Calculated properties

| formula | symmetry | theory | result |
|---|---|---|---|
| Pd3Sb2 | Ibam, orthorhombic | DFT (LDA) | density of states within about 0.2 eV of the Fermi energy 0.405 states/eV per atom |
| AgAs2AuEu2 | P-6m2, hexagonal | N12 | density of states within about 0.2 eV of the Fermi energy 0.429 states/eV per atom; near-E_F spin polarization 93.34 %; maximum local spin moment 6.665 Bohr magnetons |